Computed values

With HSE06+SOC, we obtain for BaCdAsF (space group P4/nmm, tetragonal) an intrinsic electrical conductivity in the a direction divided by the relaxation time at 900 K of 0.00065 ×10¹⁸ per Ω m s and a σ_c/τ (undoped, 900 K) of 4.4e-05 ×10¹⁸ per Ω m s.